Crystal, Space group, Case, Method, Remark, Result
cubic niobium monoxide, Pm-3m, P = 5 GPa, HSE, -, density of states within about 0.2 eV of the Fermi energy 0.254 states/eV per atom
tetragonal YAgCuSi₂, I-4m2, -, MS2, -, density of states within about 0.2 eV of the Fermi energy 0.200 states/eV per atom
RhCu7, P4/mmm, -, r2SCAN+SOC, -, density of states within about 0.2 eV of the Fermi energy 0.419 states/eV per atom
Zn3SSe2, Immm, -, BEEF-vdW, -, density of states within about 0.2 eV of the Fermi energy 0.263 states/eV per atom
tetragonal Ir₅Au, P4/mmm, -, GGA-PBEsol, -, density of states within about 0.2 eV of the Fermi energy 0.915 states/eV per atom; G_VRH 157.2 GPa; polycrystalline Young's modulus (Hill) 406.4 GPa; single-crystal elastic constant C11 608.9 GPa; single-crystal elastic constant C12 177.7 GPa; single-crystal elastic constant C13 232.2 GPa
tetragonal MgZr₃, I4/mmm, under biaxial strain of +1.5% in the (001) plane, LDA, "doubtful: the average over energy may be far from the value at the Fermi level itself, and can even change the other way", density of states within about 0.2 eV of the Fermi energy 0.872 states/eV per atom
trigonal CaScAg₂Pb₂, P-3m1, in the CaScCu₂Pb₂ lattice, LDA, -, density of states within about 0.2 eV of the Fermi energy 0.486 states/eV per atom
SnSi3, Cmcm, "-3% biaxial strain in the (001) plane, other dimensions held", HSE, -, density of states within about 0.2 eV of the Fermi energy 0.058 states/eV per atom
cubic Pt₆AuSb, Fm-3m, -, vdW-DF-C09, -, density of states within about 0.2 eV of the Fermi energy 0.866 states/eV per atom
orthorhombic Mg₃ScS₄, Cmmm, -, N12, -, density of states within about 0.2 eV of the Fermi energy 0.335 states/eV per atom
orthorhombic NbRuIrCo, Pmmm, under biaxial strain of +0.8% in the (001) plane, PBEsol+SOC, -, density of states within about 0.2 eV of the Fermi energy 0.864 states/eV per atom; average band velocity magnitude at E_F 3.947 10⁵ m/s
tetragonal Zr₂As, I4/mmm, uniaxial strain ε = -1% along [001], LAK, -, density of states within about 0.2 eV of the Fermi energy 0.578 states/eV per atom